Calculated properties

* Si diffusion along the Σ17 (530)[001] symmetric tilt grain boundary in bcc Mo: PBEsol (remark: the same calculation in r2SCAN missed its lab check) segregation energy from its most stable site in bulk Mo (negative if bound) -0.52 eV